Simulation summary

aminated monoclinic HfO2(001), with 3.8 bridging NH2 and 3.8 bridging OH per nm², surface Hf atom (bonded to 5 O, and to O of the adsorbate; 1.4 Å below the adsorbate-free surface's top heavy atom) beside reacted atomic O (turned into H2NO (with NH2 from the slab, on Hf)), coverage 0.95 per nm²
functional: r2SCAN+rVV10
remark: the surface is metastable, as it has a lower form; other products may be lower
shortest Hf-O bond distance: 1.97 Å
longest Hf-O bond distance: 2.19 Å
distance from surface Hf to the bonded O atom of the adsorbate: 2.11 Å